Calculated properties

- reconstructed clean m-HfO2(001) surface, subsequently with O exchanged for 2 F (8.5 per nm²), recoil ejection of HfF from the surface, kick along the outward normal to the group HfF as a whole, which has 1 Hf-O and 5 Hf-F bonds to the surface and whose Hf lies 1.57 Å below the highest atom, 1.06 nm² cell at 0 K, one trajectory after a recoil of 6.349 eV, the departing fragment being the kicked atoms with any ligands that hung on them, less any that have broken away: r2SCAN molecular dynamics (remark: may be off, as the trajectory didn't conserve energy well) kinetic energy of the departing fragment along the normal (at 23.04 fs) 5.11 eV, kinetic energy of the departing fragment along the normal (at 47.04 fs) 3.36 eV, kinetic energy of the departing fragment along the normal (at 77.04 fs) 2.05 eV, kinetic energy of the departing fragment along the normal (at 116.04 fs) 1.37 eV, kinetic energy of the departing fragment along the normal (at 167.04 fs) 0.89 eV, kinetic energy of the departing fragment along the normal (at 229.57 fs) 0.47 eV